Calculated properties

Compound  Symmetry  Method  Remark  E_mix (ref. HfTi₂Fe₃Rh₃Ga₃ and HfTi₂Fe₃Ir₃Ga₃, both Imm2) [meV/atom]
Fe₃Ga₃HfIrRh₂Ti₂  Cm  LDA  doubtful: it includes the strain energy of another functional's geometry  -1.193